Fe3AlGe (R-3m), (10-11) surface, ending in FeAl over Ge by r²SCAN -> tensile surface stress averaged over directions -2.5 N/m
orthorhombic BiSbSe3 (Pnma), vacant bismuth site by HSE06 (remark: further charges may be stable) -> transition level above valence band (+1/-3) 0.78 eV, transition level below conduction band (+1/-3) 0.56 eV